First-principles data

Crystal & System & Theory & Substitution energy E$_{sub}$ [eV] \\
\hline
G-phase Ti$_6$Ni$_7$Al$_{16}$ & point defect Si$_{Al}$ (12-fold site), 1-in-16 replacement & PET-OMat-S (machine-learned potential) & -0.37 \\